Calculated properties

r²SCAN+D4 run on ZnSiSb2 (1 1 0) surface [I-42d, #122], 10.7 Å thin film finished: E_surf = 0.7 J/m^2
HSE06 run on TaCoNi2 (1 0 0) surface [I-4m2, #119], 7.2 Å thin film (remark: doubtful: it includes the strain energy of another functional's geometry) finished: E_surf = 3.0 J/m^2
MACE-MPA-0 (machine-learned potential) run on Cr2RhN [R3m], (11-20) surface, 5.4 Å film finished: E_surf = 2.3 J/m^2
r2SCAN run on Sr2Ni2Sn2N (0 1 0) surface [C2/m, #12], 4.2 Å thin film finished: E_surf = 1.0 J/m^2